Computed values

ScPS2 in C2/c by r2SCAN => mass density 2.919 g/cm^3, average nearest-neighbor distance ⟨dNN⟩ 2.272 Å, a-axis length 13.48 Å, unit-cell parameter b 3.900 Å, cell length c 6.164 Å, β angle of the conventional unit cell 100.5 °
In2GaP3 in #115 by HSE06 => formation energy -0.37 eV per atom